Simulation summary

crystal, symmetry, theory, conduction-band effective mass [m_e]
monoclinic NaLiV2O6, "C2/c, #15", r2SCAN, 4.10
triclinic CaSc2I6, "P-1, #2", r²SCAN+rVV10, 12.00
Eu2TmTaO6, C2/m, r2SCAN, 0.61
orthorhombic CsKPbO3, "Cmcm, #63", r2SCAN, 0.52
Bi2ScInO6, R3, r2SCAN, 0.73
monoclinic Ba6P2NF3, "C2/m, #12", r²SCAN+rVV10, 0.64
monoclinic CsRb3Tl2Br6, "C2/m, #12", r²SCAN+rVV10, 0.62
orthorhombic NiBrCl, "Pmn21, #31", r²SCAN+U+rVV10, 4.50
monoclinic LuCrO2, "P2/c, #13", r²SCAN+U, 0.41
rhombohedral Rb3Na3MgBr8, "R-3m, #166", r²SCAN+rVV10, 0.39
spinel zinc cobaltite, -, r²SCAN+U, 0.95
tetragonal Cs4(SH)2Se, "I4/mmm, #139", r²SCAN+rVV10, 0.53
orthorhombic Cs2Ag2ZrTe4, "C222, #21", r²SCAN+rVV10, 0.63
orthorhombic BaMn3(PO4)3, "Imma, #74", r²SCAN+U, 1.30
cubic Fr2RbTlBr6, "Fm-3m, #225", r²SCAN+rVV10, 0.47
K3Li2HgF9, P-3m1, r2SCAN, 3.30